Computed values

crystal & space group & functional & remark & formation energy referenced to the Pm3̄m phases of RaTiO₃ and RaZrO₃ [meV atom⁻¹] \\
\hline
ordered RaZr₀.₅Ti₀.₅O₃ & Fm3̄m & DFT-HSE06 & doubtful: it includes the strain energy of another functional's geometry & -6.928 \\